First-principles data

compound; symmetry; theory; result
Sc5IrIn4; P4/mmm; DFT (PBEsol); "elastic tensor component C33 113.7 GPa; elastic tensor component C44 65.09 GPa; maximum spin magnetic moment on a single atom 0.352 Bohr magnetons; νH 0.281; polycrystalline P-wave velocity 4.454 km/s; shear sound speed (polycrystalline) 2.456 km/s"
L12 Fe3Ni; Pm-3m; WC; net magnetization 1.53 μB/atom